With LC-ωPBE, we obtain for Cl1 Pr1 Te1 (P4/nmm, #129) a total magnetic moment per atom of 0.7 μ_B/atom. Calculations on B4 Mn3 (Immm, #71) (-2.4% biaxial strain in the (100) plane, other dimensions held) with DFT-r2SCAN yield a total magnetic moment per atom of 0.9 μ_B/atom. With DFT-HSE06, we obtain for D03-ordered triiron aluminide (remark: doubtful: the run may have ended in a false, metastable or unconverged electronic or spin state) a total magnetic moment per atom of 2.0 μ_B/atom. When it is measured, the saturation moment per atom is 1.3 μB. Calculations on Cr4 Se8 Sr1 (R-3m, #166) (spins ferromagnetic) with DFT-PBEsol yield a total magnetic moment per atom of 0.8 μ_B/atom. With WC, we obtain for Co2 Cu1 Sn2 (Pmma, #51) a total magnetic moment per atom of 0.1 μ_B/atom. With PBEsol+SOC, we obtain for C1 Co2 Mg1 Rh1 (P4/mmm, #123) (+1.5% biaxial strain in the (001) plane) a total magnetic moment per atom of 0.2 μ_B/atom. With r2SCAN+rVV10, we obtain for F2 Ni1 S2 (C2/m, #12) a total magnetic moment per atom of 0.4 μ_B/atom. With DFT-PBEsol, we obtain for Mn2 Pd1 Sc3 (P4/mmm, #123) a total magnetic moment per atom of 0.6 μ_B/atom. Calculations on Mn1 Ni6 (C2/m, #12) (on the lattice of MnFe6) with HISS yield a total magnetic moment per atom of 1.2 μ_B/atom. Calculations on Ge1 Ni5 (C2/m, #12) (on the lattice of Pd5Ge) with DFT-PBEsol yield a total magnetic moment per atom of 0.2 μ_B/atom. With DFT-PBEsol, we obtain for Fe3 Mn1 (Pmmn, #59) a total magnetic moment per atom of 0.0 μ_B/atom. Calculations on Al2 Co4 Ni1 Pt1 (Cmmm, #65) with DFT (LDA) yield a total magnetic moment per atom of 0.6 μ_B/atom. Calculations on Al1 Co2 Mo1 (Fm-3m, #225) (spins parallel) with DFT-r2SCAN yield a total magnetic moment per atom of 0.7 μ_B/atom. With TASK, we obtain for Cl6 Ir1 Li1 Rb1 (P312, #149) a total magnetic moment per atom of 0.1 μ_B/atom. With DFT-PBEsol, we obtain for Cl6 Cs2 Na1 Ti1 (Fm-3m, #225) (at 6 GPa) a total magnetic moment per atom of 0.1 μ_B/atom. Calculations on Fe1 Ni4 Pd2 Pt1 (Pmmm, #47) with BLYP yield a total magnetic moment per atom of 0.8 μ_B/atom. With r2SCAN+rVV10, we obtain for Cr1 Ni4 Te6 Zr1 (Pm, #6) (on the lattice of ZrTiNi4Te6) (remark: doubtful) a total magnetic moment per atom of 0.0 μ_B/atom. Calculations on Mg2 Mn2 S3 Se1 (Cm, #8) (+2% uniaxial strain along [001]) with DFT-PBEsol yield a total magnetic moment per atom of 0.0 μ_B/atom. With DFT-r2SCAN, we obtain for Ce2 H4 Se1 (R-3m, #166) a total magnetic moment per atom of 0.3 μ_B/atom. Calculations on As1 La1 Ni1 (P6_3/mmc, #194) (on the lattice of LaNiSb) with DFT-HSE06 yield a total magnetic moment per atom of 0.0 μ_B/atom. Calculations on Ag1 Co4 (R-3m, #166) (on the lattice of Co4Cu) with DFT-r2SCAN yield a total magnetic moment per atom of 1.4 μ_B/atom. Calculations on TiFe4In (F-43m) (+1.6% biaxial strain in the (111) plane) with DFT-r2SCAN (remark: doubtful) yield a total magnetic moment per atom of 1.3 μ_B/atom. With DFT-PBEsol, we obtain for Co2 Cu3 Pt2 (C2/m, #12) (+0.75% biaxial strain in the (001) plane) a total magnetic moment per atom of 0.5 μ_B/atom. With DFT (LDA), we obtain for Ni4 Sn1 (R-3m, #166) (on the lattice of Cu4Sn) a total magnetic moment per atom of 0.3 μ_B/atom. With AM05, we obtain for NbMn2Ga (Fm-3m) a total magnetic moment per atom of 0.5 μ_B/atom. Calculations on F6 Fe1 Ga1 Rb1 (P312, #149) (+1.2% shear strain between [0001] and [1-100]) with DFT-HSE06 yield a total magnetic moment per atom of 0.4 μ_B/atom. Calculations on Ca1 H1 Mn1 P1 (P6_3mc, #186) with DFT (LDA) (remark: not the ground state) yield a total magnetic moment per atom of 0.0 μ_B/atom. With TM, we obtain for Fe3 Mn4 Ni1 (Fmmm, #69) a total magnetic moment per atom of 1.6 μ_B/atom. Calculations on Al3 Fe5 (Cmmm, #65) (+0.75% uniaxial strain along [001]) with DFT (LDA) yield a total magnetic moment per atom of 0.4 μ_B/atom. With PBEsol+SOC, we obtain for Co1 Ni1 (Pm-3m, #221) a total magnetic moment per atom of 1.2 μ_B/atom. When Co1 Ni1 (Fm-3m) is measured, the saturation moment per atom is 1.2 μB (extrapolated to 0 K and infinite field, magnetic induction). With DFT-PBEsol, we obtain for MnPd2Al4 (R-3m) (spins alternating (10-11) planes) a total magnetic moment per atom of 0.0 μ_B/atom. With DFT (LDA), we obtain for Ca2 Cr1 O4 (I4/mmm, #139) a total magnetic moment per atom of 0.3 μ_B/atom.